Computed values

crystal & system & method & remark & stable charge with the Fermi level at the VBM of amorphous HfO2 [e] & stable charge with the Fermi level at the CBM of amorphous HfO2 [e] \\
\hline
O vacancy with added N near the amorphous HfO$_2$/amorphous SiO$_2$ interface & 0.3 Å from interface 1 on the amorphous HfO$_2$ side & HSE06 & one site in one model; shallow levels aren't counted & 2 & -1 \\
O vacancy with added F near the amorphous HfO$_2$/amorphous Al$_2$O$_3$ interface & 1.9 Å from interface 1 on the amorphous HfO$_2$ side & HSE06 & one site in one model; shallow levels aren't counted; a nearby site is lower; a lower state of another sort isn't counted & 1 & -1 \\